Calculated properties

Compound  Symmetry  Case  Theory  Remark  Most positive stable charge state [e]  Lower end of the stable charge-state range [e]
C  Fd-3m, cubic  substitutional cobalt  r2SCAN with HSE06 band edges  this method missed its lab check  1  -2